Calculated properties

Task: estimate the RPBE ΔSCF on r2SCAN+rVV10 geometries result for a surface Ir atom (bonded to 9 Ir, and to O of the adsorbate; level with the adsorbate-free surface's top heavy atom; one of 2 alike) beside intact adsorbed CF3COOH on clean Ir(111) (surface concentration Γ = 0.98 nm⁻²) (remark: its lab check passed, but had no case like this).
Answer: EB(Ir 4f7/2) (EF = 0, calibrated to one experimental line) 60.63 eV and Ir 4f7/2 core-level shift with respect to the substrate line -0.17 eV